DFT results

formula  symmetry  functional  result
MnFeAl12  Amm2  r²SCAN  E_f -0.1 eV atom⁻¹
Al3Zr5  P63/mcm  r²SCAN  Zr 4d orbital occupancy per atom 3.1; centre of gravity of the occupied Zr 4d states with respect to the Fermi energy -1.23 eV; Al 3p orbital occupancy per atom 2.4; centre of gravity of the occupied Al 3p states with respect to the Fermi energy -1.72 eV